Computed values

a 3-layer stack of MoSe2 in AbA BcB CaC stacking, sites lettered from the bottom, anions in capitals, in an applied vertical field D/ε0, positive upward, atoms held fixed by LDA (remark: not checked against measurements) → calculated E_g (E_ext = 2 V/nm) 0.822 eV